Y$_{3}$TiBi$_{5}$ (space group P6$_{3}$/mcm) was studied in r²SCAN, where its volume equals 27.5 Å3/atom.
Within GGA-PBE, LaReN$_{3}$ (space group Pm$\bar{3}$m) is found to have a volume of 12.4 Å3/atom.